Simulation summary

DFT (r2SCAN) run on monoclinic Ag2K3CsAs2 in Pm, no. 6 finished: enthalpy of formation = -0.5 eV/atom
SevenNet-0 (machine-learned potential) run on CeSnO4 in P4/mmm, 1 + 1 superlattice finished: enthalpy of formation = -2.4 eV/atom
DFT-PBEsol run on orthorhombic Zn2AuLaGe in Imm2, no. 44 finished: enthalpy of formation = -0.6 eV/atom
DFT (LDA) run on cubic SnPdRhHf in F-43m, no. 216 finished: enthalpy of formation = -0.8 eV/atom
optB86b-vdW run on triclinic Zn6S2Te3Se in P1, no. 1 (remark: doubtful: it includes the strain energy of another functional's geometry) finished: enthalpy of formation = -0.6 eV/atom
vdW-DF2 run on orthorhombic AuNCO in Cmcm, no. 63 finished: enthalpy of formation = 0.2 eV/atom
OFR2 run on Mg2Pd3Ga in P-3m1 finished: enthalpy of formation = -0.7 eV/atom
RPA@r2SCAN run on TiPd2In in Fm-3m finished: enthalpy of formation = -0.6 eV/atom
DFT (r2SCAN) run on monoclinic CdGa4 in C2/m, no. 12 (remark: doubtful: it relaxed to a cell whose proportions differ from the given one's by over 8%) finished: enthalpy of formation = 0.1 eV/atom
vdW-DF-cx run on ZrGeO4 in C2221 (remark: doubtful: it includes the strain energy of another functional's geometry) finished: enthalpy of formation = -2.4 eV/atom
DFT (r2SCAN) run on tetragonal NiCuRu2 in P4mm, no. 99 finished: enthalpy of formation = 0.2 eV/atom
hybrid DFT (HSE06) run on tetragonal Au3Sb in I4/mmm, no. 139 finished: enthalpy of formation = 0.1 eV/atom
MACE-MPA-0 (machine-learned potential) run on orthorhombic Mg2Ba2SiGe in Pmc21, no. 26 finished: enthalpy of formation = -0.4 eV/atom
DFT-PBEsol run on rhombohedral Zn3Cd2SSe4 in R3m, no. 160 finished: enthalpy of formation = -0.6 eV/atom
DFT (r2SCAN) run on triclinic ZnCdMgTe3 in P1, no. 1 finished: enthalpy of formation = -0.7 eV/atom
WC run on monoclinic ordered In0.5Al0.5Se in C2/c, no. 15 finished: enthalpy of formation = -0.7 eV/atom
r2SCAN+SOC run on hexagonal InCuSc in P63/mmc, no. 194 finished: enthalpy of formation = -0.4 eV/atom
rVV10 run on trigonal Sn2SSeTe2 in P3m1, no. 156 (remark: doubtful: it relaxed to a cell whose proportions differ from the given one's by over 8%) finished: enthalpy of formation = -0.2 eV/atom
DFT (r2SCAN) run on Ti3Cu in P4/mmm finished: enthalpy of formation = -0.1 eV/atom
MS2 run on trigonal AlInBSb3 in P3m1, no. 156 (remark: doubtful: it includes the strain energy of another functional's geometry) finished: enthalpy of formation = 0.2 eV/atom
DFT-PBEsol run on tetragonal PbGeTe4 in I422, no. 97 finished: enthalpy of formation = 0.0 eV/atom
DFT (r2SCAN) run on rhombohedral SbGaF6 in R-3, no. 148 finished: enthalpy of formation = -2.6 eV/atom
DFT-PBEsol run on hexagonal SnZrHfC in P-6m2, no. 187 finished: enthalpy of formation = -0.9 eV/atom
DFT-PBEsol run on monoclinic Au2CaSiSTe3 in Cm, no. 8 finished: enthalpy of formation = -0.4 eV/atom
hybrid DFT (HSE06) run on trigonal Ga3AlN2As2 in P3m1, no. 156 finished: enthalpy of formation = -0.2 eV/atom
SevenNet-0 (machine-learned potential) run on SrAg2SiSe4 in I-42m finished: enthalpy of formation = -0.8 eV/atom
rMS-RPBEl run on CaS2 in I4/mcm finished: enthalpy of formation = -1.3 eV/atom
hybrid DFT (HSE06) run on ScMg2 in Cmcm finished: enthalpy of formation = 0.0 eV/atom
rev-vdW-DF2 run on trigonal InB3P2As2 in P3m1, no. 156 finished: enthalpy of formation = -0.1 eV/atom
SCAN run on orthorhombic VTa2B4 in Immm, no. 71 (remark: doubtful: it includes the strain energy of another functional's geometry) finished: enthalpy of formation = -0.7 eV/atom
DFT (r2SCAN) run on Cs2PdSe2 in Immm finished: enthalpy of formation = -1.1 eV/atom
SevenNet-l3i5 (machine-learned potential) run on Ba2Mg2Te3Se in Pm finished: enthalpy of formation = -1.3 eV/atom